Calculated properties

When cleavage fracture on a (100) plane decorated with Al_Fe substitutional defects in Fe (Im3̄m) (3.22 Al per nm² or 1 per 4 primitive cells of the plane, neutral cell, cut between atomic planes 1.39 Å apart) is calculated with DFT-PBEsol (remark: not checked against measurements), the W_sep(with Al) − W_sep(pure) per Al atom for rigid cleavage is -0.91 eV, the theoretical cohesive strength for rigid-block separation is 37.4 GPa and the relative shift of the maximum traction from the pure-crystal value is -8.8 %.
When cleavage fracture on a (110) plane decorated with Al_Ru substitutional defects in RuAl (Pm3̄m) (1.99 Al per nm² or 1 per 4 primitive cells of the plane, neutral cell, cut between atomic planes 2.11 Å apart, with Ru and Al outermost on both sides) is calculated with RPBE on rescaled r2SCAN geometries (remark: not checked against measurements; may be of another magnetic state), the W_sep(with Al) − W_sep(pure) per Al atom for rigid cleavage is -0.74 eV, the σ_max of the rigid traction–separation curve (estimated at the r²SCAN peak position) is 28.4 GPa and the relative shift of the maximum traction from the pure-crystal value, estimated at the opening of maximum traction in r2SCAN is -5.5 %.